Simulation summary

[PBEsol] trigonal In2AgF3 (space group P-3m1, #164), at the lattice parameters of Li2AgF3: mean distance to the nearest neighbour = 2.135 Å, mean distance from the In site to its 6 nearest neighbours = 2.190 Å
[HSE06@PBE] monoclinic InGaAl2O6 (space group Cm, #8), -3% strain applied along the [100] axis: theoretical band gap = 4.37 eV
[PBEsol] CaRu2HfO6 (space group R32) (remark: doubtful: it includes the strain energy of another functional's geometry): formation energy = -1.91 eV per atom
[PBEsol] orthorhombic MoRu3 (space group Imm2, #44), -0.75% strain applied along the [001] axis: longest distance from Ru to its first shell of neighbours = 2.725 Å, mean transverse strain = 0.207 %
[PET-OMat-S (machine-learned potential)] B2 TiCo, uniaxial [111] strain of -2.25%, laterally clamped: energy relative to the unstrained cell = 5.346 meV/atom, uniaxial stress, positive in tension = -5.798 GPa
[PBE] monoclinic ordered Sc0.8Ga0.2N (space group C2/m, #12): formation energy = -1.50 eV per atom
[GFN1-xTB (tight binding)] tetragonal Y3Si6N11 (space group P4bm, #100): theoretical band gap = 0.48 eV
[WC] rhombohedral RuNi (space group R-3m, #166), +2% (0001) biaxial strain: density of states within about 0.2 eV of the Fermi level = 1.456 states/eV per atom